crystal & space group & case & theory & result \\
\hline
ordered SiSe0.5S1.5 & Cm & sulfur vacancy, Wyckoff site 2a, x = 0.89, y = 0, z = 0.1 & hybrid DFT (HSE06) & (0/-) thermodynamic transition level above the valence band edge 3.33 eV; (0/-) thermodynamic transition level below the conduction band edge 0.16 eV \\
cubic Y3KF10 & - & hafnium atom occupying an yttrium lattice site & hybrid DFT (HSE06) & (+/0) thermodynamic transition level above the valence band edge 7.92 eV; (+/0) thermodynamic transition level below the conduction band edge 1.24 eV; (0/-) thermodynamic transition level above the valence band edge 8.21 eV; (0/-) thermodynamic transition level below the conduction band edge 0.95 eV \\